With DFT-r2SCAN, we obtain for intermetallic Mn5Pt2Pd3 [P2/m, monoclinic] (+3.6% biaxial strain in the (010) plane) a DOS within ~0.2 eV of EF of 0.316 states/eV per atom, a DOS spin polarization near EF of -16.67 % and a largest local spin magnetic moment μ_spin of 4.183 Bohr magnetons.
Calculations on TiMo3N4 (titanium molybdenum nitride) [C2/m, monoclinic] with DFT-PBE yield a DOS within ~0.2 eV of EF of 0.391 states/eV per atom.
Calculations on TiIrSi2 (titanium iridium silicide) [P2_1/m, monoclinic] with TPSS yield a DOS within ~0.2 eV of EF of 0.526 states/eV per atom.
With DFT-PBEsol, we obtain for CuGaSe2 [P3m1] a DOS within ~0.2 eV of EF of 0.177 states/eV per atom and a mean Fermi speed of 2.612 10⁵ m/s.